Relaxed structures from a DFT study of NH2 adsorbed on bare β-Si3N4(10-10)

They can include metastable forms and reference structures, such as a clean host or a free molecule. Learned potentials proposed many of the starting structures, and made any amorphous part.

A slab (H14N49Si36, net moment 1 μB), relaxed in r2SCAN+rVV10 with the first 48 atoms held:
99
Lattice="11.5584 0 0 -1.5723 11.451 0 0 0 23" pbc="T T F"
H 10.957 0.417 5
H 8.768 2.325 5
H 6.58 4.234 5
H 4.391 6.143 5
H 2.203 8.051 5
H 0.014 9.96 5
H 4.838 0.961 6.159
H 2.649 2.869 6.159
H 0.461 4.778 6.159
H 9.831 6.686 6.159
H 7.642 8.595 6.159
H 5.454 10.504 6.159
Si 10.872 0.317 6.477
Si 8.683 2.225 6.477
Si 6.495 4.134 6.477
Si 4.306 6.042 6.477
Si 2.118 7.951 6.477
Si -0.071 9.859 6.477
N 5.232 0.477 6.955
N 9.247 0.663 6.975
N 3.044 2.386 6.955
N 7.058 2.571 6.975
N 0.855 4.294 6.955
N 4.87 4.48 6.975
N 10.225 6.203 6.955
N 2.681 6.388 6.975
N 8.037 8.111 6.955
N 0.493 8.297 6.975
N 5.848 10.02 6.955
N 9.863 10.205 6.975
N 0.355 1.511 7.179
N 9.725 3.42 7.179
N 7.536 5.328 7.179
N 5.348 7.237 7.179
N 3.159 9.145 7.179
N 0.971 11.054 7.179
Si 1.998 1.187 7.629
Si -0.191 3.095 7.629
Si 9.18 5.003 7.629
Si 6.991 6.912 7.629
Si 4.803 8.82 7.629
Si 2.614 10.729 7.629
Si 6.138 1.516 7.997
Si 3.95 3.425 7.997
Si 1.761 5.333 7.997
Si -0.427 7.242 7.997
Si 8.943 9.15 7.997
Si 6.754 11.059 7.997
N 7.255 0.591 8.925
N 5.079 2.521 8.933
N 2.906 4.433 8.915
N 0.702 6.349 8.916
N 10.075 8.248 8.933
N 7.859 10.133 8.928
N -0.051 3.227 9.341
N 2.067 1.271 9.383
N 9.274 5.054 9.387
N 7.125 7.006 9.365
N 2.711 10.849 9.367
N 4.745 8.733 9.469
Si 3.347 0.541 10.337
Si 1.116 2.427 10.347
Si 8.379 6.233 10.338
Si 10.554 4.273 10.351
Si 6.233 8.126 10.386
Si 3.941 10.123 10.388
Si 7.375 0.673 10.688
Si 5.135 2.57 10.688
Si 2.954 4.532 10.654
Si 0.805 6.403 10.655
Si 10.125 8.299 10.689
Si 7.936 10.259 10.694
Si 3.658 7.492 10.819
N 2.551 6.237 10.918
N 6.856 2.339 11.048
N 9.053 0.441 11.071
N 4.651 4.233 11.075
N 0.282 8.043 11.075
N 9.66 9.97 11.054
Si 7.974 3.535 11.166
Si -0.851 11.225 11.188
N 0.148 1.311 11.334
N 9.57 3.165 11.338
N 7.352 5.086 11.315
Si 5.732 5.44 11.264
N 5.196 6.997 11.328
N 2.96 8.947 11.332
Si 1.344 9.268 11.262
N 0.772 10.824 11.317
N 4.115 1.514 11.394
N 1.938 3.451 11.367
N -0.108 5.235 11.367
N 9.233 7.132 11.393
N 7.019 9.105 11.392
N 4.797 11.046 11.389
Si 10.057 1.567 11.858
N 9.934 1.335 13.524
H 9.238 0.727 13.921
H 10.436 1.872 14.212
